Formula  Symmetry  Functional  Remark  Average nearest-neighbor distance ⟨dNN⟩ [Å]  Lattice parameter a [Å]  Unit-cell edge length b [Å]  Unit cell dimension c [Å]  Mean interatomic distance between platinum and its 12 nearest neighbouring atoms [Å]  Mean interatomic distance between palladium and its 12 nearest neighbouring atoms [Å]
orthorhombic RuPd₂Pt₆  Immm  r2SCAN  doubtful: the cells may be in different spin or electronic states, so their differences needn't come from the stated change  2.732  3.922  8.278  8.342  2.772  2.781